First-principles data

compound, case, method, remark, mean energy of the lowest Ta d level in the conduction band (above the valence band edge) [eV], bottom of the lowest Ta d level in the conduction band (above the valence band edge) [eV], top of the lowest Ta d level in the conduction band (above the valence band edge) [eV], filling of the lowest Ta d level in the conduction band [%], share on Ta of the lowest Ta d level in the conduction band [%]
Ia-3 In₂O₃ with 9.5×10²⁰ Ta atoms/cm³ occupying 3.12% of the In positions, "uncharged dopants in a regular array, each next to 6 oxygen atoms, r2SCAN lattice as before doping, point symmetry 2 at the dopant, SOC ignored", LAK on r²SCAN geometries, "not checked against measurements; another form is close in energy, and other methods may prefer it", 4.46, 4.22, 4.59, 0.0, 56
ZnO (P63mc) with Ta on 2.08% of the Zn sites (8.8×10²⁰ cm⁻³), "periodic array of neutral dopants, at the undoped r2SCAN lattice, site symmetry 3m, no spin-orbit coupling", HSE06 on r²SCAN geometries, not checked against measurements; its carriers are neither clearly free nor bound, 4.89, 4.84, 4.93, 0.0, 35
In₂O₃ (Ia-3) doped on In sites at an atomic ratio Ta/(Ta + In) = 6.25% (1.9×10²¹ cm⁻³), "uncharged dopants in a regular array, each next to 6 oxygen atoms, r2SCAN lattice as before doping, point symmetry 2 at the dopant, SOC ignored", r2SCAN, "not checked against measurements; another form is close in energy, and other methods may prefer it; its carriers just fill a band of the ordered array, and might be free in a random alloy", 4.38, 4.08, 4.53, 0.0, 50